Calculated properties

At the DFT (LDA) level, ZnBr3 in C2, #5 (remark: doubtful: it includes the strain energy of another functional's geometry) shows an enthalpy of formation of -0.94 eV atom⁻¹.
According to MACE-MPA-0 (machine-learned potential), KLaZr2O6 in P4/mmm has an enthalpy of formation of -3.30 eV atom⁻¹.
According to PET-OMat-S (machine-learned potential), Ga2Al2NSb3 in P3m1, #156 has an enthalpy of formation of 0.06 eV atom⁻¹.
At the DFT-PBEsol level, ZrW3Si2 in Fmm2 shows an enthalpy of formation of -0.30 eV atom⁻¹.